Compound & Space group & Case & Method & Remark & Result \\
\hline
NaLaPb2O6 & P4/mmm & - & r²SCAN & - & density of states within about 0.2 eV of the Fermi level 0.187 states/eV per atom \\
MgLa2NiIn & P4/mmm, tetragonal & +4.5% shear, axes [110] and [001] & PBEsol+SOC & - & density of states within about 0.2 eV of the Fermi level 0.832 states/eV per atom; energy relative to the unstrained cell 3.778 meV/atom; shear stress 0.988 GPa \\
IrRu4Ag3 & P3m1, trigonal & - & r²SCAN & - & density of states within about 0.2 eV of the Fermi level 0.691 states/eV per atom \\
V5W2Cr & I4/mmm & at 12 GPa & r²SCAN+rVV10 & - & density of states within about 0.2 eV of the Fermi level 1.026 states/eV per atom \\
LaPd4Al3 & C2/m, monoclinic & (0001) in-plane biaxial strain of -1% & TM & - & density of states within about 0.2 eV of the Fermi level 0.526 states/eV per atom \\
HNiS2 & Pmn21, orthorhombic & - & vdW-DF-cx & - & density of states within about 0.2 eV of the Fermi level 0.259 states/eV per atom \\
KS & Fm-3m & - & rSCAN & - & density of states within about 0.2 eV of the Fermi level 3.622 states/eV per atom; mean Fermi velocity 1.106 10⁵ m/s \\
1T-HfTe2 & - & (0001) in-plane biaxial strain of -1.2% & r²SCAN & - & density of states within about 0.2 eV of the Fermi level 0.202 states/eV per atom; mean Fermi velocity 4.226 10⁵ m/s \\
TiVFeCo & F-43m & +1.6% biaxial strain in the (001) plane & TASK & doubtful & density of states within about 0.2 eV of the Fermi level 0.842 states/eV per atom; mean Fermi velocity 3.336 10⁵ m/s; spin polarisation near the Fermi level -25.94 %; largest spin moment on one atom 2.559 μB \\
LaCuPb & P63mc, hexagonal & (10-10) in-plane biaxial strain of +0.75% & vdW-DF-cx & - & density of states within about 0.2 eV of the Fermi level 0.227 states/eV per atom \\
WCo3 & Pm-3n & spins alternating (111) planes & AM05 & - & density of states within about 0.2 eV of the Fermi level 1.220 states/eV per atom; largest spin moment on one atom 0.000 μB \\
Mn3CoGa4 & P4/mmm, tetragonal & (110) in-plane biaxial strain of +1% & PBEsol & - & density of states within about 0.2 eV of the Fermi level 0.442 states/eV per atom; spin polarisation near the Fermi level -20.27 %; largest spin moment on one atom 2.401 μB; energy relative to the unstrained cell 1.677 meV/atom; mean in-plane stress, positive in tension 2.185 GPa \\
LaCoPtSi2 & P4/nmm, tetragonal & - & r²SCAN+rVV10 & - & density of states within about 0.2 eV of the Fermi level 0.496 states/eV per atom; spin polarisation near the Fermi level 0.83 %; largest spin moment on one atom 0.800 μB \\
Zr2V2CN3 & Cmmm & - & r²SCAN & - & density of states within about 0.2 eV of the Fermi level 0.487 states/eV per atom \\
Ni3Ga & I4/mmm, tetragonal & +1.5% uniaxial deformation along [110] & optB86b-vdW & doubtful: the average over energy may be far from the value at the Fermi level itself, and can even change the other way & density of states within about 0.2 eV of the Fermi level 1.216 states/eV per atom \\
MnFe3Pb4 & R3, rhombohedral & - & PBEsol & - & density of states within about 0.2 eV of the Fermi level 0.866 states/eV per atom; spin polarisation near the Fermi level -52.46 %; largest spin moment on one atom 3.348 μB \\